{"compound": "CC(O)O on O-precovered Ru(10-15) (14.8 O/nm²)", "system": "1.35 nm² cell", "method": "RPBE//rev-vdW-DF2", "remark": "the same calculation in rev-vdW-DF2 missed its lab check on clean surfaces; the layer rearranges into a higher form than its reference, and a lower one may exist; the search may have missed a lower arrangement of the layer", "ΔE_form with CH4, H2O and H2 gases as the energy reference [eV]": 6.75, "weakening of adsorption relative to the clean surface (positive if weaker) [eV]": 3.74}